Crystal	System	Method	Remark	Result
an isolated pair of neutral Al and Sc atoms	lowest electronic state found, relative to the separate atoms	scalar-relativistic r2SCAN	not checked against measurements	E_int at R = 0.15 Å 9676.8 eV; E_int at R = 0.2 Å 5545.7 eV; E_int at R = 0.25 Å 3490.7 eV; E_int at R = 0.3 Å 2380.2 eV; E_int at R = 0.35 Å 1696.9 eV; E_int at R = 0.4 Å 1194.5 eV
hydrogenated a-Si containing 10 atomic percent hydrogen (represented by H12Si108)	reaction Si-Si + NH3 → Si-NH2 + H-Si of one molecule with one Si-Si bond, for one 2.36 Å bond taken as typical, between an attacked Si with 4 Si nearest neighbours and a leaving Si with 4, at 88°, 102° and 111° to the bond	PBE0-D3(BJ) on r2SCAN+rVV10 geometries	a learned potential made the glass; a higher saddle may lie on the way	theoretical zone-center band gap of the transition-state supercell 2.23 eV
hafnon (hafnium orthosilicate)	B replacing Si (B_Si), charge-state-specific ground-state geometry	DD-r2SCAN	not checked against measurements	relaxation volume (charge state -1, electron reservoir at the VBM) -6.2 Å^3; Ω_rel for q = -1 with EF at the conduction-band minimum -10.1 Å^3; strain derivative of the defect formation energy, dE_f/dε, for biaxial tension in the (001) plane, q = -1, EF at the VBM 88 meV/%; formation energy strain slope, uniaxial tension ∥ [100], q = -1, EF − E_VBM = 0 42 meV/%
amorphous SiBCN with 8% H (modelled as Si28B24N54C8H10)	reaction Si-N + H2 → Si-H + H-N of one molecule with one Si-N bond, at one 1.82 Å bond picked for a low transition state, with the attacked Si bonded to 4 N, and the leaving N to 1 B and 2 Si at angles of 78° and 136° to the bond, in the product	r2SCAN+rVV10	the glass is a bond-switching model; other bonds change too; the molecule splits at another bond first	q_Bader(attacked Si) 3.02 e; Bader charge on the leaving N atom -2.10 e; q_Bader(attacking H of the molecule) -0.67 e; Bader charge on the transferred H atom 0.44 e
SrTiO3 with the perovskite structure	(110) film clamped to the lattice of SrRuO3, space group Cc, pseudocubic axes a ≤ b	r2SCAN+rVV10	this method missed its lab check; functionals disagree on how polar it is; the cell is polar, so this may be a frozen ferroelectric's response; its symmetry isn't settled; r2SCAN+rVV10 missed a lab check of how strain shifts anatase's soft mode; omits the quantum motion that keeps real SrTiO3 non-polar	frequency of the soft mode polarized along a 34 cm^-1; frequency of the b-polarised soft phonon 34 cm^-1; soft-mode frequency along the c axis 25 cm^-1; relative contribution of the soft mode to the lattice dielectric constant along a 0.12; soft-mode fraction of the ionic dielectric tensor component ε_ion,bb 0.12; Δε_soft/ε_ion along c 0.26
an O vacancy near the interface of amorphous SiO2 on β-Ga2O3(-201)	1.0 Å into the β-Ga2O3 from interface 1, total charge 0, reaction: the O vacancy + H2 → 2 H on its cations	r2SCAN + harmonic transition-state theory	one path at one site in one model; only H's modes are counted; no tunnelling; not checked against measurements	KIE (kH/kD) of the forward reaction at 125 °C 2.4; KIE (kH/kD) of the forward reaction at 400 °C 2.2; deuterium kinetic isotope effect (kH/kD) for the backward reaction at 125 °C 1.9; deuterium kinetic isotope effect (kH/kD) for the backward reaction at 400 °C 1.6
Ni on the Al site at the Σ3 (112)[1-10] symmetric tilt grain boundary of CsCl-type NiAl	solute coverage 2.49 atoms/nm²	PBEsol + Landauer transport	the same calculation in r2SCAN missed its lab check on pure metals' clean boundaries; may not be converged	solute-induced increase in specific grain boundary resistance 0.071 fΩ m²; resistance-area product 0.352 fΩ m²; electron reflection coefficient R (mean) 27.0 %; area-normalized Landauer conductance 0.7669 ×10¹⁵ S/m²
K–Ru pair (neutral atoms, isolated)	different orbitals for different spins, lowest state found	scalar-relativistic r2SCAN	-	expectation value of S² at a separation of 1.2 Å 0.75; expectation value of S² at a separation of 1.3 Å 0.76; expectation value of S² at a separation of 1.4 Å 0.75; expectation value of S² at a separation of 1.5 Å 0.75; expectation value of S² at a separation of 1.6 Å 0.76; expectation value of S² at a separation of 1.8 Å 0.77